1. B2Al4Sb5As (space group P3m1): PET-OMAD-S (machine-learned potential) elastic modulus C44 29.30 GPa, polycrystalline Poisson's ratio ν (Hill average) 0.275, empirically estimated Vickers hardness 5.021 GPa, polycrystalline P-wave velocity 4.795 km/s, vt (polycrystal) 2.671 km/s, Debye temperature derived from elastic moduli 306.4 K
2. BaCoF6 (space group R-3m, #166): PET-OMat-S (machine-learned potential) elastic modulus C44 13.96 GPa, polycrystalline Poisson's ratio ν (Hill average) 0.333, polycrystalline P-wave velocity 3.932 km/s, vt (polycrystal) 1.967 km/s, Debye temperature derived from elastic moduli 270.8 K
3. Rh2NiInB (space group P4/mmm): DFT-PBEsol elastic modulus C44 66.02 GPa, intraband plasma frequency ωp (isotropic average) 1.667 eV, basal-plane Drude plasma energy ħω_p 1.762 eV, free-carrier plasma energy in the c direction 1.458 eV, ρ0λ averaged over transport directions 65.94 10⁻¹⁶ Ω m², ρλ perpendicular to the c-axis 59.11 10⁻¹⁶ Ω m²
4. SrNiMn2 (space group R3m): PET-OMat-S (machine-learned potential) (remark: not the ground state) elastic modulus C44 14.87 GPa, polycrystalline Poisson's ratio ν (Hill average) 0.269, polycrystalline P-wave velocity 3.657 km/s, vt (polycrystal) 2.057 km/s, Debye temperature derived from elastic moduli 244.0 K
5. Ca4Zn (space group I4/mmm, #139): PET-OMAD-S (machine-learned potential) elastic modulus C44 16.18 GPa, polycrystalline Poisson's ratio ν (Hill average) 0.243, polycrystalline P-wave velocity 4.228 km/s, vt (polycrystal) 2.464 km/s, Debye temperature derived from elastic moduli 252.3 K
6. Ca2ZnO3 (space group P-3m1, #164): rigid-ion Morse (force field) elastic modulus C44 82.34 GPa, polycrystalline Poisson's ratio ν (Hill average) 0.318, polycrystalline P-wave velocity 6.777 km/s, vt (polycrystal) 3.502 km/s, Debye temperature derived from elastic moduli 509.1 K
7. Mo6Mn4CoPd (space group I4/mmm, #139): PET-OMat-S (machine-learned potential) elastic modulus C44 91.96 GPa, polycrystalline Poisson's ratio ν (Hill average) 0.359, polycrystalline P-wave velocity 5.866 km/s, vt (polycrystal) 2.748 km/s, Debye temperature derived from elastic moduli 384.9 K
8. CdLaZnIn2 (space group I-4m2, #119): PET-MAD-S 1.6 (machine-learned potential) elastic modulus C44 12.98 GPa, polycrystalline Poisson's ratio ν (Hill average) 0.363, polycrystalline P-wave velocity 3.549 km/s, vt (polycrystal) 1.643 km/s, Debye temperature derived from elastic moduli 190.6 K
9. ordered Ga0.8Al0.2As0.2P0.8 (space group R3m, #160): PET-OMAD-S (machine-learned potential) elastic modulus C44 37.99 GPa, polycrystalline Poisson's ratio ν (Hill average) 0.262, empirically estimated Vickers hardness 6.516 GPa, polycrystalline P-wave velocity 5.742 km/s, vt (polycrystal) 3.263 km/s, Debye temperature derived from elastic moduli 393.5 K
10. Ti2NiAl3 (space group P3m1): PET-OMat-S (machine-learned potential) elastic modulus C44 43.25 GPa, polycrystalline Poisson's ratio ν (Hill average) 0.331, polycrystalline P-wave velocity 5.964 km/s, vt (polycrystal) 2.997 km/s, Debye temperature derived from elastic moduli 401.6 K
11. Na2CuSbS4 (space group I-42m, #121): PET-OMAD-S (machine-learned potential) elastic modulus C44 0.90 GPa, polycrystalline Poisson's ratio ν (Hill average) 0.424
12. Ir2Si (space group Fm-3m, #225): DFT (LDA) elastic modulus C44 46.94 GPa, polycrystalline Poisson's ratio ν (Hill average) 0.377, polycrystalline P-wave velocity 4.960 km/s, vt (polycrystal) 2.203 km/s, Debye temperature derived from elastic moduli 304.5 K
13. Ti2PtPdGa2 (space group P-6m2, #187): PET-MAD-S 1.6 (machine-learned potential) elastic modulus C44 37.59 GPa, polycrystalline Poisson's ratio ν (Hill average) 0.340, polycrystalline P-wave velocity 4.735 km/s, vt (polycrystal) 2.331 km/s, Debye temperature derived from elastic moduli 315.0 K
14. SnPb3S3Se (space group R3m, #160): DFT (LDA) elastic modulus C44 55.98 GPa, polycrystalline Poisson's ratio ν (Hill average) 0.256, polycrystalline P-wave velocity 3.815 km/s, vt (polycrystal) 2.184 km/s, Debye temperature derived from elastic moduli 247.9 K
15. Sr2Rh (space group Fm-3m, #225): DFT-r2SCAN elastic modulus C44 5.20 GPa, polycrystalline Poisson's ratio ν (Hill average) 0.334
16. In6PAs5 (space group P3m1, #156): PET-MAD-S 1.6+D3(BJ) (machine-learned potential) elastic modulus C44 22.09 GPa, polycrystalline Poisson's ratio ν (Hill average) 0.306, empirically estimated Vickers hardness 4.010 GPa, polycrystalline P-wave velocity 4.156 km/s, vt (polycrystal) 2.197 km/s, Debye temperature derived from elastic moduli 242.2 K
17. BSiAsN4 (space group R3, #146): MACE-MPA-0 (machine-learned potential) elastic modulus C44 13.70 GPa, polycrystalline Poisson's ratio ν (Hill average) 0.354
18. NiGeO3 (space group R-3, #148): MACE-MPA-0 (machine-learned potential) elastic modulus C44 87.86 GPa, polycrystalline Poisson's ratio ν (Hill average) 0.293, polycrystalline P-wave velocity 7.547 km/s, vt (polycrystal) 4.086 km/s, Debye temperature derived from elastic moduli 630.5 K
19. ordered K2Se0.5Te0.5 (space group R-3m, #166): PET-OMat-S (machine-learned potential) elastic modulus C44 7.73 GPa, polycrystalline Poisson's ratio ν (Hill average) 0.282, polycrystalline P-wave velocity 3.188 km/s, vt (polycrystal) 1.755 km/s, Debye temperature derived from elastic moduli 166.8 K
20. Mg3Ta2O8 (space group R-3m): PET-OMAD-S+D3(BJ) (machine-learned potential) elastic modulus C44 84.77 GPa, polycrystalline Poisson's ratio ν (Hill average) 0.311, polycrystalline P-wave velocity 5.742 km/s, vt (polycrystal) 3.004 km/s, Debye temperature derived from elastic moduli 440.8 K
21. ordered PbHgSe0.5Te1.5 (space group R-3m, #166): DFT-PBEsol elastic modulus C44 19.93 GPa, polycrystalline Poisson's ratio ν (Hill average) 0.358, polycrystalline P-wave velocity 2.846 km/s, vt (polycrystal) 1.340 km/s, Debye temperature derived from elastic moduli 146.4 K
22. SrMg5 (space group P6/mmm, #191): MACE-MPA-0 (machine-learned potential) elastic modulus C44 0.94 GPa, polycrystalline Poisson's ratio ν (Hill average) 0.397
23. Cu2ZnHfSe4 (space group I-42m, #121): MACE-MPA-0 (machine-learned potential) elastic modulus C44 16.16 GPa, polycrystalline Poisson's ratio ν (Hill average) 0.385, polycrystalline P-wave velocity 3.617 km/s, vt (polycrystal) 1.565 km/s, Debye temperature derived from elastic moduli 183.3 K
24. La2N (space group P-3m1, #164): DFT-HSE06 elastic modulus C44 0.28 GPa